First-principles data

Calculations on the (210) surface of NiPdTe in Pnma with r²SCAN yield an adsorption energy of whole H2O in r2SCAN of -0.32 eV. Calculations on the (110) facet of MnGa4 in Im-3m, No. 229 with r²SCAN yield an adsorption energy of whole H2O in r2SCAN of -0.35 eV. With r²SCAN, we obtain for the (001) facet of CeRuAsN in P4/nmm, No. 129 an adsorption energy of whole H2O in r2SCAN of -0.68 eV. With r²SCAN, we obtain for the (010) facet of V2Mn3Ga in Cmmm, No. 65 an adsorption energy of whole H2O in r2SCAN of -0.78 eV.